First-principles data

We ran PBE+D3(BJ) on a two-dimensional structure of WTaS₄ in Pmma, no. 51 (4 monolayers) and found that its work function φ is 5.86 eV.
When the (110) surface of CoPtAgAl in F-43m (6.4 Å film) is calculated with DFT (r2SCAN) (remark: doubtful), the work function φ is 4.69 eV.